First-principles data

- O2 on Ru(10-15) with 0.6 p-cymene nm⁻² preadsorbed, 1.69 nm² cell, cymene: p-cymene: RPBE//rev-vdW-DF2 (remark: the same calculation in rev-vdW-DF2 missed its lab check on clean surfaces; an adsorbed state may be short-lived; it may split as it lands; the search may have missed a lower arrangement of the layer) surface binding energy of the adsorbate, Eb (negative if bound) -2.27 eV
- N2 adsorbed on Rh(111) precovered with 2.5 Me-amd per nm², 1.57 nm² cell, Me-amd: N,N'-dimethylacetamidinate: rev-vdW-DF2 (remark: this method missed its lab check on clean surfaces) surface binding energy of the adsorbate, Eb (negative if bound) -0.70 eV
- SiH(CH3)3 adsorbed on Ir(111) precovered with 3.1 acac per nm², 1.61 nm² cell, acac: acetylacetonate: optB88-vdW//rev-vdW-DF2 (remark: the same calculation in rev-vdW-DF2 missed its lab check on clean surfaces; the layer has a lower arrangement that the search missed; the search may have missed a lower arrangement of the layer) surface binding energy of the adsorbate, Eb (negative if bound) -0.49 eV